DFT results

With RPBE//rev-vdW-DF2, we obtain for SiH4* on Si-terminated tetragonal MoSi2(112) with Mo* preadsorbed at 19.4 nm⁻² (simulation cell of 1.24 nm² in the surface plane) (remark: the same calculation in rev-vdW-DF2 missed its lab check on clean surfaces; the surface itself rearranges; it may split as it lands) an adsorption energy (negative if bound) of -1.99 eV.